DFT results

hexagonal Mg3Au in P63cm
functional: r2SCAN
formation energy: -0.43 eV atom⁻¹

orthorhombic CaVO3, Na_V, 1 out of 8
functional: OFR2
electronic DOS in a window of about ±0.4 eV centered on the Fermi energy: 0.293 states/eV per atom

tetragonal Zr2Nb2CN in P4mm
functional: r2SCAN
length of lattice vector a: 3.153 Å
lattice constant c: 9.154 Å

rhombohedral Ti2SbS in R3m, neutral V_Sb, 52 atoms per supercell
functional: LDA
electronic DOS in a window of about ±0.4 eV centered on the Fermi energy: 0.725 states/eV per atom

hexagonal SrNi2Al9 in P6/mmm, Cu_Ni, 1 out of 12
functional: r2SCAN+rVV10
electronic DOS in a window of about ±0.4 eV centered on the Fermi energy: 0.333 states/eV per atom

HfMoO4 in Cmmm, neutral Hf vacancy, 24-atom cell
functional: PBEsol+DMFT
largest lasting magnetic moment of any d shell in the paramagnetic regime: 0.951 Bohr magnetons
maximum equal-time d-shell moment: 1.679 Bohr magnetons

tetragonal magnesium germanium phosphide in I-42d, Bi_Mg, 1 out of 10
functional: r2SCAN+D3(BJ)-ATM
M_tot per cell: 0.931 Bohr magnetons
maximum local spin moment: 0.167 Bohr magnetons

tetragonal LiYS2 in I41/amd, neutral Li_Y, 32-atom simulation cell, with respect to the elemental phases
functional: r2SCAN+D3(BJ)
formation energy E_f: 6.48 eV

tetragonal ScZrSi in P4/nmm, neutral Zr_Sc, 24 atoms per supercell
functional: vdW-DF-C09
electronic DOS in a window of about ±0.4 eV centered on the Fermi energy: 0.820 states/eV per atom

monoclinic Ga6PAs5 in Pm, Zn_Ga (site 3 of 6), 1 out of 12
functional: SG4
remark: doubtful
substitutional energy: 0.70 eV

delafossite PdCoO2, W_Co, 25% W doping
functional: LDA
electronic DOS in a window of about ±0.4 eV centered on the Fermi energy: 0.642 states/eV per atom

Na2TiO3, (001) film, approx. thickness 8 Å, Li instead of the outermost Na
functional: r2SCAN
ionization energy: 6.55 eV

orthorhombic PtAu4Ag in Cmc21
functional: PBEsol
formation energy: 0.00 eV atom⁻¹

trigonal RbGaSbH in P3m1, Bi_Sb, 1 out of 9
functional: r2SCAN
length of lattice vector a: 4.409 Å
lattice constant c: 6.297 Å
average nearest-neighbor distance at the 3-coordinate dopant site: 2.761 Å
ΔV_atom/V_atom: 0.567 %

Hf3Ta2NbC6 in P-1
functional: r2SCAN
length of lattice vector a: 3.212 Å
b: 5.581 Å
lattice constant c: 8.496 Å

K2NaNbSe4, (100) film, ~12 Å thick, indexed on the ordered crystal's axes
functional: LDA
calculated electronic band gap: 1.55 eV